First-principles data

Q: What does DFT (PBEsol) give for Ta (Im-3m) (under a constant hydrostatic pressure of 4 GPa, in shear on (112) along [-1-11], other stresses relaxed, stress and strain counted from the hydrostatic state) (remark: not checked against measurements; in r2SCAN an instability sets in before the peak)?
A: The theoretical strength in shear τth (first local maximum of the Cauchy stress) is 7.44 GPa and the shear strain (engineering) at peak stress is 19.8 %.

Q: What does RPBE give for a single Cu adatom at a close-packed step, with Zn in every second site of its edge, of Cu(100) (remark: the same calculation in r2SCAN+rVV10 missed its lab check on metal adatoms; the added element's arrangement is assumed)?
A: The E_ads(step foot) relative to the gas-phase atom (negative = exothermic) is -2.821 eV.

Task: estimate the HSE06-D3(BJ) on r2SCAN+rVV10 geometries result for a bilayer of WSSe (Se-W-S from the bottom) on MoSe2 midway between AbA BaB and AbA CbC stacking (sites lettered from the bottom, anions in capitals, strained to a common lattice) (remark: not checked against measurements; sensitive to the layer spacing, which this method didn't relax).
Answer: energy relative to AbA BaB stacking 40.85 meV per unit cell

Task: estimate the RPBE on rescaled r2SCAN geometries result for the V_N–Ar complex in cubic TiN (titanium(III) nitride) (No. 225) (Ar next to 6 Ti and 12 N, including the vacancy's formation, Ar taken from Ar gas, removed N referred to the pure element) (remark: not checked against measurements).
Answer: E_sol (no ZPE) 10.47 eV and zero-point-corrected dissolution energy (zero-point term from r²SCAN) 10.52 eV

Q: What does CCSD(T)//ωB97X-D3(BJ) give for the electron-induced loss of a singly charged chlorine cation from gas-phase RuOCl4 leaving neutral RuOCl3 and 2 free electrons (remark: not checked against measurements; some of this molecule's thresholds have a large triples correction)?
A: The Eth (thermochemical, 0 K) is 14.54 eV.

Q: What does DFT (r2SCAN) give for a C_O center in β-gallium sesquioxide (on the O site with 3 Ga neighbours at a mean 1.87 Å, net spin 1 μB at charge +1 and 0 μB at charge 0) (remark: one charge is never the lowest (negative U); such barriers missed their lab check, and real ones can be far lower)?
A: The classical e⁻ capture barrier (CCD curve crossing, q_initial = +1) is 0.05 eV and the Marcus barrier for conduction-band electron capture by the +1 charge state is 0.10 eV.

Task: estimate the DFT-LDA result for Hf0.5Zr0.5O2 in the antipolar Pbca structure, dual-substituted on the cation sublattice with 6.25% Gd and 6.25% Ta (stress-free, one quasi-random Hf14Zr14Gd2Ta2O64 cell) (remark: not checked against measurements).
Answer: shortest pseudocubic lattice parameter 4.984 Å, intermediate axis length of the pseudocubic unit cell 5.031 Å and max(apc, bpc, cpc) 5.200 Å

Q: What does r2SCAN+rVV10//rev-vdW-DF2 give for Al(CH3)F* on Al/Co-terminated CoAl(110) (remark: the same calculation in rev-vdW-DF2 missed its lab check; the slab's lower magnetic state isn't used)?
A: The formation energy referenced to solid Al and gas-phase CH4, HF and H2 is -2.40 eV.

Q: What does rev-vdW-DF2 give for the reaction Ir(EtCp)(cod)(g) + 2 chd(g) → Ir(s) + cyclo[C(CHCH3)CHCHCHCH](g) + 10/3 C6H6(g) + 9/2 H2(g) (chd: 1,3-cyclohexadiene, cod: 1,5-cyclooctadiene) (remark: this method missed its lab check, putting depositions too far uphill)?
A: The electronic energy change of the reaction, ΔE is 0.99 eV, the ΔG at 200 °C with each gas at 1 bar is -3.84 eV, the ΔG at 300 °C with each gas at 1 bar is -4.64 eV and the ΔG at 400 °C with each gas at 1 bar is -5.45 eV.

Task: estimate the transition-state theory on rev-vdW-DF2//r2SCAN+rVV10 result for the reaction Hf(NMe2)4 → C8H23HfN4* + H* (by C-H scission; Hf(NMe2)4 = tetrakis(dimethylamido)hafnium) at a full inhibitor layer of acetylacetone (enol) (bound by Hacac → C5H7O2* + ½ H2; 2.7 per nm²) on bare W(110) (1.48 nm² cell, gas at 10 Pa) (remark: not checked against measurements; a product has no bond to the surface, and might desorb; an unconfirmed saddle; with estimated vibrations).
Answer: log10 of the rate constant of the reverse reaction in s⁻¹ at 250 °C 3.8

Q: What does ωB97M-V//ωB97X-D3(BJ) give for the reactant complex of the gas-phase reaction MoH2Cp2 + Si(OH)(OSiH3)3 → MoHCp2(OH) + SiH(OSiH3)3 (singlet; second reactant: a molecular model of a lone silanol; surface modeled: silica) (remark: not checked against measurements)?
A: The H_rel (298 K, separated reactants as zero) is -49.8 kJ mol⁻¹.

Q: What does ωB97M(2)//PBE0-D3(BJ) give for the gas-phase reaction BiEt3 + H2O → BiEt2(OH) + C2H6 (remark: not checked against measurements; the barrier from the reactants' complex may be much higher)?
A: The ΔH^‡ at 298 K for one step, referenced to isolated reactants is 164.0 kJ mol⁻¹.

Task: estimate the transition-state theory on optB88-vdW//r2SCAN+rVV10 result for the reaction CHO2* → CHO* + O* at a full inhibitor layer of HCOOH (bound by HCOOH → CHO2* + ½ H2; 7.6 per nm²) on bare Ru(0001) (1.57 nm² cell) (remark: r2SCAN+rVV10 missed its lab check on layers' densities and losses; a higher saddle may lie on the way; with estimated vibrations).
Answer: log10 of the forward reaction rate constant in s⁻¹, T = 250 °C -5.0

As measured, La2NiGa10 (I4/mmm) has a = 4.292, c = 26.41 Å (Ce2NiGa10 type).
Q: What does DFT (r2SCAN) give for tetragonal La2NiGa10 (No. 139)?
A: The a-axis length is 4.342 Å and the length of lattice vector c is 26.097 Å.

Q: What does r2SCAN+rVV10 give for TiCl4 adsorbed on bare α-Al2O3(1-102) (coverage 0.82 per nm², intact)?
A: The slab deformation energy is 2.20 eV, the molecular deformation energy on adsorption is 3.15 eV, the interaction term of the adsorption energy, with adsorbate and surface in their deformed geometries is -8.36 eV, the nonlocal dispersion contribution to the adsorption energy is -0.58 eV, the change in zero-point energy upon adsorption is 0.05 eV and the maximum harmonic frequency of the adsorbate is 558 cm^-1.

Q: What does RPBE//r2SCAN+rVV10 give for the reaction H* + H* → H2(g) (recombinative desorption) at neighbouring atoms of two dimers in one row (Ge-H and Ge-H) on H-terminated Si0.5Ge0.5(001)-(2×1), pseudomorphically strained to Si (−2.0%) (2.36 nm² cell) (remark: r2SCAN+rVV10 missed its lab check on barriers; no saddle was found; one random arrangement of the alloy)?
A: The activation barrier is 1.42 eV.

Q: What does LAK ΔSCF on r2SCAN geometries give for an O atom (neighbours Zn at 1.91 Å (which has 3 O), Zn at 1.97 Å (4 O), Zn at 2.03 Å (4 O), Zn at 2.07 Å (4 O); 2.57 Å from the defect) at an O vacancy holding one H (charge -1; as H on metal; the missing O was bonded to 1 In, 1 Ga and 2 Zn; nearest metals Zn at 2.0 Å, In at 2.1 Å, Zn at 2.3 Å, Ga at 2.4 Å and Zn at 2.9 Å) in amorphous 5:1:6 indium-gallium-zinc oxide (remark: not checked against measurements; a learned potential made the glass; it may ionize in a larger cell; metals trap two of the electrons, and in HSE06 such forms are almost never as stable as charge +1; without the cell's charged background, about 0.2 eV higher per unit of positive charge)?
A: The O 1s core-level binding energy shift relative to the O average in the defect-free film is 0.54 eV.

Task: estimate the r2SCAN+rVV10 on r2SCAN geometries result for one impact of a neutral 25 eV Ar atom on (2×1)-reconstructed silicon (100) surface with one bromine atom bonded to each dimer atom (incident along the normal, on a line that passes 0.53 Å from Si 2.5 Å below the top and 1.39 Å from Si 3.8 Å below the top, slab at 0 K, at the moment of the greatest force on the projectile) (remark: not checked against measurements; one trajectory, not a mean).
Answer: potential energy referenced to the undisturbed surface and a distant projectile 12.83 eV

Q: What does r2SCAN+rVV10 give for single Ta adatom on a free-standing h-BN monolayer containing a single N vacancy (where it lands from above) (remark: this method missed its lab check)?
A: The z − z_mid, with z_mid the mid-plane of the sheet is 1.82 Å.

Q: What does DFT (r2SCAN) give for a F_O-Hf_Si pair in quartz (silicon(IV) oxide) (No. 154) (charge +1, atom: O with 1 Si at 1.62 Å and 1 Hf at 1.89 Å, 1.9 Å from the defect)?
A: The QTAIM atomic charge of O in the ground state is -1.40 e and the change in O Bader charge relative to the perfect crystal is 0.22 e.

Q: What does DFT (r2SCAN) give for 4H-SiC (P63mc) with Sn on 1.56% of the C sites (7.6×10²⁰ cm⁻³) (periodic array of neutral dopants, site beside 4 Si (hexagonal), at the undoped r2SCAN lattice, site symmetry 3m, no spin-orbit coupling) (remark: not checked against measurements; another form is close in energy, and other methods may prefer it)?
A: The free carriers per dopant in the host bands is 0.00.

Task: estimate the r2SCAN-D4/SMD//B3LYP-D4 with no outer waters result for the reaction [Cu(H2O)4]⁺ + CHO2⁻ ⇌ [Cu(CHO2)(H2O)2] + 2 H2O in aqueous solution (ligand, in any protonation state: formate) (remark: the same calculation in ωB97M-V/SMD missed its lab check; the method's mean absolute error on like measurements is 8.8 log units).
Answer: log K for binding at 25 °C 7.9

Task: estimate the B2GP-PLYP-D3(BJ)//ωB97X-D3(BJ) result for gaseous ZnS (name: zinc monosulfide) (remark: not checked against measurements).
Answer: VIE 8.66 eV, adiabatic ionization energy (AIE) 8.60 eV, vertical electron affinity 2.24 eV and VDE (anion) 2.32 eV

Q: What does DD-PBE0 give for interstitial O in amorphous InGaZnO4 (cooled at 3 K/ps) (remark: a learned potential made the glass; not checked against measurements, and a related check on crystals missed)?
A: The standard deviation of the (0/-2) charge transition level over sites is 0.18 eV and the std. dev. among sites of the 0/-2 transition energy level w.r.t. the VBM is 0.16 eV.

Task: estimate the rev-vdW-DF2 result for the step SiH2N(C(CH3)(NCH(CH3)2))(CH(CH3)2)(ad) → SiHN(C(CH3)(NCH(CH3)2))(CH(CH3)2)(ad) + H(ad) at the Ni-terminated (100) face of δ-phase Ni2Si (axis convention b < a < c) (remark: this method missed its lab check).
Answer: activation energy from the adsorbed reactant 0.31 eV

Q: What does RPBE+D4 give for Al substituting for Sc at the coincidence interface of Al3Sc(111) with two sheets of graphene (one antisite atom per 0.87 nm², matched at 3:16 surface cells, rotated by 30°, graphene strained by 1.8% and 1.8%) (remark: the same calculation in r2SCAN missed its lab check; an idealized interface, with no sites tried inside the graphene)?
A: The change in work of separation per antisite atom from the Rice–Wang model, antisite on the Al3Sc fracture surface, negative for embrittlement is 0.04 eV.

Task: estimate the HSE06-D3(BJ)//r2SCAN+rVV10 result for the reaction O-H* + MoCl5 → O-MoCl4* + HCl at a full inhibitor layer of acetylacetone (enol) (bound by Hacac + OH* → C5H7O2* + H2O; 3.0 per nm²), less one molecule per cell, on hydroxylated monoclinic ZrO2(-111), with 4.5 bridging OH per nm² (1.33 nm² cell) (remark: not checked against measurements; the reference layer relaxed to a lower form).
Answer: ΔE, separated reactants → adsorbed products -1.70 eV and E(separated products) − E(separated reactants) -1.71 eV

Q: What does LAK on r2SCAN geometries give for an O atom (bonded to 2 Ga and 1 Zn; 3.93 Å from the defect) at an O vacancy holding one H (charge +1; as H on metal; the missing O was bonded to 1 Ga and 3 Zn; nearest metals Ga at 1.7 Å, Zn at 2.1 Å, Zn at 2.4 Å, Zn at 2.8 Å and Zn at 3.3 Å) in amorphous 1:3:6 indium-gallium-zinc oxide (remark: such values missed their lab check; a learned potential made the glass)?
A: The C_Q(¹⁷O) is 4.62 MHz.

Q: What does LC-ωPBE-D3(BJ)/SMD//B3LYP-D4 give for the aqueous cleavage of the Si-O bond of Si(CH2NH2)(OH)2-OSiH3 (a cluster model of a low-k film or a silane's monolayer) by HF (3 further explicit waters, etchant at 1 mol/L, associative path) (remark: this method missed its lab check; the change with temperature is unreliable)?
A: The common logarithm of the transition-state theory (TST) rate per bond per second in 1 molar etchant at 80 °C is 4.7.

Q: What does harmonic transition-state theory on optB88-vdW//rev-vdW-DF2 give for CNH2(ads) → CNH(ads) + H(ads) on Al-terminated γ-TiAl(110) (remark: the same calculation in rev-vdW-DF2 missed its lab check on barriers)?
A: The log10(k1/s⁻¹), forward step, T = 200 °C is 2.0, the log10(k1/s⁻¹), forward step, T = 300 °C is 3.9, the log10(k1/s⁻¹), forward step, T = 400 °C is 5.3 and the 300 °C reverse rate constant per site at unit coverages, log10(k/s⁻¹) is -0.6.

Q: What does DFT (r2SCAN) give for an O atom (bonded to 2 In and 1 Zn; 3.22 Å from the defect) at an O vacancy (charge 0; the missing O was bonded to 1 In, 1 Ga and 2 Zn; nearest metals Ga at 1.7 Å, Zn at 1.8 Å, Zn at 1.9 Å, In at 2.6 Å and Ga at 3.3 Å) in amorphous 3:1:2 indium-gallium-zinc oxide (remark: such values missed their lab check; a learned potential made the glass)?
A: The C_Q(¹⁷O) is 4.55 MHz and the EFG asymmetry parameter η is 0.24.

Task: estimate the DFT (r2SCAN) result for a Ga atom (bonded to 5 O; 2.49 Å from the defect) at interstitial H (charge -1; as H on metal; nearest metals Ga at 1.7 Å, Zn at 1.7 Å, Ga at 2.5 Å, Zn at 2.7 Å and Ga at 3.0 Å) in amorphous 1:2:1 indium-gallium-zinc oxide (remark: such values missed their lab check; a learned potential made the glass; usually not the lowest form at this charge; includes a lasting rearrangement of the glass).
Answer: NQCC C_Q for Ga-71 -15.2 MHz and EFG asymmetry parameter η 0.40